Computed values

crystal, symmetry, case, functional, relative change in the (0001) interplanar spacing [%]
calcite CaCO₃, R-3c, +0.8% (0001) biaxial strain, r2SCAN, -1.103
La₂O₂Se, P-3m1, -1% (0001) biaxial strain, PBE, 0.814
HfTiNbN₃, P3m1, -1.6% (0001) biaxial strain, PBE, 1.582
Sn₃SSe₅, P3m1, +2% (0001) biaxial strain, PBE+D3(BJ), -2.425
Rh3Si2, P-3m1, -1% biaxial strain in the (0001) plane, r2SCAN, 1.314
InScN₂, P3m1, +1% (0001) biaxial strain, PBEsol, -1.425
wurtzite LiCl, -, -2.4% (0001) biaxial strain, PBEsol, 2.527
Ni₃In₂PBr, R3m, +2% (0001) biaxial strain, PBEsol, -1.383
CaIn2, P63/mmc, +2.4% biaxial strain in the (0001) plane, r2SCAN, -1.103
PtAu, P-6m2, +2.25% (0001) biaxial strain, PBEsol, -2.220
CuPt-ordered GaAlAs₂, -, +1.2% (0001) biaxial strain, PBE, -0.527
WMoSe₄, P-6m2, +1.6% (0001) biaxial strain, PBE+D3(BJ), -0.612
anti-CdI2-type Ta₂C, -, +1.2% (0001) biaxial strain, PBEsol, -0.668
CrSSe, P3m1, -0.5% biaxial strain in the (0001) plane, rev-vdW-DF2, 0.487
W₄SeTe₇, P3m1, -2% (0001) biaxial strain, rev-vdW-DF2, 0.991
CsTiCl₃, P6₃/mmc, -0.5% (0001) biaxial strain, PBE, 0.191